## cubic CaCu3Sn4O12 in No. 204, neutral tin monovacancy, 40-atom cell
LDA results
remark: doubtful: the run may have ended in a false, metastable or unconverged electronic or spin state
net spin moment of the cell: 0.000 μB
largest spin moment on one atom: 0.000 μB

## tetragonal In2SnTe in No. 122, neutral antisite indium on the tin sublattice, 32-atom cell
r2SCAN+D3(BJ) results
remark: doubtful: the moment doesn't fit the electron count, so bands are partly filled on this k-mesh
net spin moment of the cell: 0.750 μB
largest spin moment on one atom: 0.079 μB

## Mn2GeI6 in P-31m, neutral Cu interstitial, 27-atom cell
rVV10 results
remark: not the ground state
net spin moment of the cell: 29 μB
largest spin moment on one atom: 4.489 μB

## hexagonal GdNiP in No. 194, selenium on the phosphorus site, 1 in 12
HSE06 results
net spin moment of the cell: 86.37 μB
largest spin moment on one atom: 7.165 μB

## MgHfTi2O7 in C2, neutral Ti vacancy, 33-atom cell
TASK results
net spin moment of the cell: 4 μB
largest spin moment on one atom: 0.913 μB

## WMn2Si in P4/mmm, neutral Si vacancy, 32-atom cell
PBEsol results
remark: doubtful: the moment doesn't fit the electron count, so bands are partly filled on this k-mesh
net spin moment of the cell: 2.982 μB
largest spin moment on one atom: 0.313 μB

## Ti3Nb2Ge3 in P63/mcm, V substituting for Ti, 1 in 12
HSE06 results
remark: doubtful
net spin moment of the cell: 2.439 μB

## BaCo2F6 in P-31m, Mn substituting for Co, 1 in 6
r2SCAN+rVV10 results
net spin moment of the cell: 20 μB
largest spin moment on one atom: 4.421 μB

## triclinic MnAuO3 in No. 2, hydrogen on the oxygen site (next to 1 Au and 2 Mn), 1 in 18
r2SCAN+rVV10 results
remark: not the ground state
net spin moment of the cell: 25 μB
largest spin moment on one atom: 3.952 μB

## trigonal Sr3VSi2O8 in No. 164, tin on the silicon site, 1 in 6
BEEF-vdW results
net spin moment of the cell: 8.999 μB
largest spin moment on one atom: 2.568 μB

## trigonal K3Nb2BiO9 in No. 164, neutral potassium monovacancy (site 1 of 2), 30-atom cell
SCAN+rVV10 results
net spin moment of the cell: 0.988 μB
largest spin moment on one atom: 0.096 μB

## OsBr4 in Cmmm, Fe substituting for Os, 1 in 6
rev-vdW-DF2 results
remark: doubtful: the moment doesn't fit the electron count, so bands are partly filled on this k-mesh
net spin moment of the cell: 1.787 μB
largest spin moment on one atom: 3.166 μB

## Ba3FeBi2O9 in P-3m1, neutral O interstitial, 30-atom cell
HSE12s results
net spin moment of the cell: 8.889 μB
largest spin moment on one atom: 4.245 μB

## rhombohedral Mg2TeCl2 in No. 166, antimony on the tellurium site, 1 in 7
r2SCAN+D4 results
remark: doubtful: the moment doesn't fit the electron count, so bands are partly filled on this k-mesh
net spin moment of the cell: 0.556 μB
largest spin moment on one atom: 0.140 μB

## tetragonal AgInGeSe4 in No. 82, neutral indium monovacancy, 35-atom cell
LDA results
net spin moment of the cell: 0.999 μB
largest spin moment on one atom: 0.237 μB

## monoclinic BaPd2S4 in No. 11, antimony on the sulfur site (next to 1 S), 1 in 16
PBEsol results
net spin moment of the cell: 1 μB
largest spin moment on one atom: 0.227 μB